TM gives SrNbO3 (space group Pnma) (remark: doubtful: it includes the strain energy of another functional's geometry) an E_f of -2.96 eV atom⁻¹.
OFR2 gives A15 V₃Pt (space group Pm3̄n, cubic) a density of states N(E) averaged over approximately E_F ± 0.4 eV of 1.187 states/eV per atom.
r2SCAN meta-GGA gives the (100) surface of monoclinic Ag₂Al (space group C2/c, monoclinic) (thickness t = 7.1 Å) (remark: doubtful) an electron work function of 4.30 eV.
r2SCAN meta-GGA predicts that rhombohedral Fr₃K₂AgSb₂ (space group R3̄m, rhombohedral) has a hole effective mass (harmonic mean over directions) of 1.308 mₑ, a G_VRH of 8.34 GPa, an aggregate Young's modulus Y (VRH) of 21.21 GPa, a c11 of 29.21 GPa, a c12 of 10.58 GPa and a c13 of 5.62 GPa.
HSE06 hybrid DFT gives the (001) surface of cubic Al₅S₈ (space group F4̄3m, cubic) (thickness t = 4.9 Å) (remark: doubtful: it includes the strain energy of another functional's geometry) a surface energy σ of 0.12 J/m^2.
r2SCAN meta-GGA predicts that neutral Se_As in monoclinic Y₆SiAs₂Se₃ (space group C2/m, monoclinic) (36-atom simulation cell, with respect to the elemental phases) has a formation enthalpy of -0.39 eV.
r2SCAN meta-GGA predicts that Cl_Se (site 1 of 2) in trigonal Cd₂HgSeTe₂ (space group P3m1, trigonal) (on 1 of 6 sublattice sites) has a substitutional energy of 0.32 eV.
HSE06+D3(BJ) gives a 2D form of trigonal Pt₂PdSe₆ (space group P3̄1m, trigonal) (1-layer-thick film) a conduction band minimum below the vacuum level of 4.44 eV.
HSE06 hybrid DFT predicts that Sc5RhIn4 (space group P4/mmm) has a largest local spin magnetic moment μ_spin of 0.450 μ_B.
HSE06 hybrid DFT gives Ga_In (next to 2 S) in orthorhombic Ba₅In₄S₇Te₄ (space group Imm2, orthorhombic) (on 1 of 8 sublattice sites) a unit cell dimension a of 4.386 angstrom, a unit cell dimension b of 39.44 angstrom, a c of 7.397 angstrom, an average distance from the dopant site to its 2 nearest neighbors of 2.254 angstrom and a ΔV/V (per-atom volumes) of -0.779 %.
HISS predicts that neutral V_Cu in trigonal CuRhF₆ (space group P3̄1c, trigonal) (48-site supercell) has a M_tot per cell of 13 μ_B.
DFT (PBEsol) gives BaTa2O6 (space group P-31m) (remark: doubtful) a CBM effective mass of 1.89 mₑ.
DFT (PBEsol) predicts that monoclinic In₃Ga₂SbAs₄ (space group Cm, monoclinic) has a volume per atom of 27.0 Å^3/atom.
r2SCAN meta-GGA gives tetragonal CuZn₂Al (space group I4/mmm, tetragonal) a density of states N(E) averaged over approximately E_F ± 0.4 eV of 0.313 states/eV per atom.
r2SCAN meta-GGA gives neutral V_Mo in hexagonal Ta₂MoN₃ (space group P6̄2m, hexagonal) (36-atom simulation cell, with respect to the elemental phases) a formation enthalpy of 0.28 eV.
DFT (PBEsol) predicts that cubic TiCrIrZn (space group F4̄3m, cubic) has an E_f of -0.35 eV atom⁻¹.
mBJ gives Te_Cu (site 1 of 2) in enargite-type Cu₃PS₄ (on 1 of 12 sublattice sites) a M_tot per cell of 1 μ_B and a largest local spin magnetic moment μ_spin of 0.366 μ_B.
r2SCAN meta-GGA gives orthorhombic V₆Cr₅In (space group Immm, orthorhombic) a unit cell dimension a of 4.191 angstrom, a unit cell dimension b of 5.962 angstrom, a c of 12.45 angstrom, a density ρ of 7.266 g cm⁻³, a mean nearest-neighbor separation of 2.484 angstrom and a mean nearest-neighbour (NN) distance of chromium for a coordination number of 8 of 2.544 angstrom.
DFT (PBEsol) predicts that Ti_In in delafossite AgInO₂ (on 1 of 7 sublattice sites) has a substitutional energy of -3.44 eV.
HSE06 hybrid DFT predicts that the (112̄0) surface of hexagonal Ti₄InSiC₂ (space group P6̄m2, hexagonal) (thickness t = 7.7 Å) (remark: doubtful: it includes the strain energy of another functional's geometry) has a surface energy σ of 2.44 J/m^2.
SOGGA11 predicts that Hf_Zr (8-fold site) in hexagonal Zr₅Pb₃Te (space group P6₃/mcm, hexagonal) (on 1 of 20 sublattice sites) (remark: doubtful: it includes the strain energy of another functional's geometry) has a substitutional energy of 0.43 eV.
r2SCAN meta-GGA gives triclinic Sn₄GeSi₇ (space group P1, triclinic) a unit cell dimension a of 4.103 angstrom, a unit cell dimension b of 8.267 angstrom and a c of 9.243 angstrom.
GAM predicts that cubic Mo₆CoIr (space group Pm3̄, cubic) has a net spin moment of 0.35 μB/atom.
rMS-RPBEl gives neutral V_Ba (site 1 of 2) in trigonal LiBa₃Ta₂O₉ (space group P3̄m1, trigonal) (30-site supercell) a density of states N(E) averaged over approximately E_F ± 0.4 eV of 0.774 states/eV per atom.